{"formula": "Ti4Y3CaO12", "sg": "No. 1", "xc": "r2SCAN+U shifted to the HSE06 gap", "computed optical absorption onset relative to Eg [eV]": 0.14}
{"formula": "Au2LaSr", "sg": "No. 123", "case": "Mössbauer signal from 197Au nuclei", "xc": "r²SCAN", "Au quadrupole splitting [mm/s]": -0.52, "electric field gradient Vzz at Au [×10²¹ V/m²]": -4.88, "electric field gradient asymmetry η at the gold nucleus": 0.00}
{"formula": "AlF3 (aluminium trifluoride)", "sg": "No. 129", "case": "substitutional silicon impurity at the aluminum site (Si_Al), Wyckoff 2c, x = 0.25, y = 0.25, z = 0.09, in the chemical potential limit that most favors the defect", "xc": "r2SCAN with HSE06 band edges", "formation energy at the VBM for charge state +1 [eV]": -5.19, "formation energy at the VBM for charge state 0 [eV]": 3.38, "formation energy at the VBM for charge state -1 [eV]": 10.79}
{"formula": "PuAuF6", "sg": "No. 2", "xc": "r²SCAN", "electron DOS effective mass [m_e]": 14, "conduction-band effective DOS at 300 K [cm^-3]": 1.4e+21, "energy difference from the first conduction band to the next with the same spin [eV]": 0.27, "mh* [m_e]": 9.4, "mh* (DOS) [m_e]": 7.3, "effective density of states in the valence band at 300 K [cm^-3]": 4.9e+20}
{"formula": "Cs2S (dicesium sulfide)", "sg": "No. 62", "case": "n-type carriers", "xc": "HSE06+SOC", "thermopower at 600 K for a doping level of 1e+18 cm⁻³ [μV/K]": -438, "thermopower at 600 K for a doping level of 1e+19 cm⁻³ [μV/K]": -246, "thermopower at 600 K for a doping level of 1e+20 cm⁻³ [μV/K]": -98}
{"formula": "CuScLa2", "sg": "No. 99", "xc": "r²SCAN", "absolute value of eQV_zz/h at the copper nucleus [MHz]": 4.39, "max. NQR freq. (Cu) [MHz]": 2.20}
{"formula": "PtPd9Y2", "sg": "No. 123", "xc": "r²SCAN", "electric field gradient Vzz at Pt [×10²¹ V/m²]": -8.16, "electric field gradient asymmetry η at the platinum nucleus": 0.00}
{"formula": "Rh2MnCr", "sg": "No. 65", "xc": "r2SCAN+SOC", "Cr orbital moment for magnetization along the c axis [μ_B]": 0.013, "Mn orbital moment for magnetization along the c axis [μ_B]": 0.021, "μ_orb of Cr (spins ∥ a) [μ_B]": 0.011, "μ_orb of Mn (spins ∥ a) [μ_B]": 0.023}
{"formula": "Ca3Au2", "sg": "R-3", "xc": "r²SCAN", "electric field gradient Vzz at Au [×10²¹ V/m²]": -11.4, "electric field gradient asymmetry η at the gold nucleus": 0.69, "absolute value of eQV_zz/h at the gold nucleus [MHz]": 151, "max. NQR freq. (Au) [MHz]": 81.1}
{"formula": "In2S3", "sg": "Cmc21", "xc": "r2SCAN+SOC", "intrinsic carrier concentration at 900 K [cm^-3]": 1.6e+15}
{"formula": "Ba5Ag2AuO", "sg": "Cmc21", "xc": "r²SCAN", "electric field gradient Vzz at Au [×10²¹ V/m²]": -11.1, "electric field gradient asymmetry η at the gold nucleus": 0.30, "absolute value of eQV_zz/h at the gold nucleus [MHz]": 147, "max. NQR freq. (Au) [MHz]": 74.6}
{"formula": "TcTlLiF6", "sg": "No. 163", "xc": "r2SCAN+SOC", "magnetic anisotropy energy density [MJ/m³]": 0.35, "E_MCA [meV per magnetic atom]": 0.32}
{"formula": "Au2Ag6Pd", "sg": "No. 12", "case": "Mössbauer signal from 197Au nuclei", "xc": "r²SCAN", "Au quadrupole splitting [mm/s]": 0.33, "electric field gradient Vzz at Au [×10²¹ V/m²]": 3.08, "electric field gradient asymmetry η at the gold nucleus": 0.29}
{"formula": "Sr2PdRhO6", "sg": "C2/m", "xc": "HSE", "computed energy band gap [eV]": 0.10}
{"formula": "CdAg2GeTe3Se", "sg": "No. 8", "xc": "r2SCAN+rVV10", "u_rms(Se) along a at 298 K [Å]": 0.122, "√⟨u_b²⟩ of Se at 298 K [Å]": 0.159, "u_rms of Se along c at 298 K [Å]": 0.123}
{"formula": "half-Heusler SnCoTa", "xc": "HSE06+SOC", "S_undoped(900 K) [μV/K]": -214}
{"formula": "beta-lutetium disilicate", "case": "oxygen self-interstitial (O_i), at the allowed chemical potentials that minimize its formation energy", "xc": "r2SCAN with HSE06 band edges", "remark": "further charges may be stable", "formation energy at the VBM for charge state +2 [eV]": 1.04}
{"formula": "garnet-type Y2Sr3Ge3O12", "case": "300 K", "xc": "r²SCAN", "median phonon mean free path for heat conduction [nm]": 50, "thermal-conductivity-weighted median phonon group velocity [km/s]": 3.1, "median phonon scattering time for heat-carrying modes [ps]": 13}
{"formula": "trigonal GST147", "case": "n-type carriers", "xc": "r2SCAN+SOC", "remark": "The undoped crystal's own electrons and holes change the coefficient by 10 μV/K or more up to 10¹⁸ per cm³ at 300 K, up to 10¹⁹ at 600 K and up to 10²⁰ at 900 K, and the second set's often at heavier doping and lower temperature too. Those values, of which some even have their sign reversed, hang on the gap, and on giving electrons and holes the same relaxation time. r2SCAN usually makes a gap too narrow. HSE06 gives these bands a gap of 0.10 eV", "thermopower at 900 K for a doping level of 1e+20 cm⁻³ [μV/K]": -153}
{"formula": "CoFeLaSi2", "sg": "No. 119", "xc": "r2SCAN+SOC", "magnetic anisotropy energy density [MJ/m³]": 0.56, "E_MCA [meV per magnetic atom]": 0.14}
{"formula": "AuAgPdLa", "sg": "No. 160", "xc": "r²SCAN", "electric field gradient Vzz at Au [×10²¹ V/m²]": 18.2, "electric field gradient asymmetry η at the gold nucleus": 0.00}
{"formula": "Mn3SiS2F6", "sg": "No. 5", "xc": "r2SCAN+U shifted to the HSE06 gap", "index of refraction at 10° to the a-axis for a wavelength of 589 nm": 1.85, "RI at 589 nm (along b)": 1.86, "n(589 nm) at 15° from c": 1.96}
{"formula": "Ir2RhHf", "sg": "No. 123", "xc": "r²SCAN", "electric field gradient Vzz at Hf [×10²¹ V/m²]": -4.22, "absolute value of eQV_zz/h at the hafnium nucleus [MHz]": 343, "max. NQR freq. (Hf) [MHz]": 73.6}
{"formula": "In2Se3 (indium sesquiselenide)", "sg": "No. 164", "xc": "HSE06+SOC", "intrinsic carrier concentration at 300 K [cm^-3]": 5e+14}